We ran r2SCAN on Mg2Rh4TlGe (P4/mmm) and found that its intrinsic resistivity at 300 K is 6.4 μΩ cm.

When monoclinic RbTaO3 (C2/m) is calculated with HSE06, the computed smallest valence-to-conduction band separation at the same k-point is 5.27 eV.

We ran r²SCAN+rVV10 on Bi4AlB11S24 (P1) and found that its magnetic moment is 0.00 μB per atom.

When HgGa2Te4 (Pc) is calculated with HSE06, the computed Eg is 1.56 eV.

When Ra2SrI6 (P-3m1) is calculated with HSE06, the computed smallest valence-to-conduction band separation at the same k-point is 4.40 eV.

When Rb2PbF6 (P-3m1) is calculated with HSE06, the computed smallest valence-to-conduction band separation at the same k-point is 5.68 eV.

We ran r2SCAN on Zr6TcBi2 (P-62m) and found that its V/N is 22.7 Å³ per atom.

When TaRh2B2 (P31) is calculated with PBEsol, the enthalpy of formation is -0.63 eV per atom.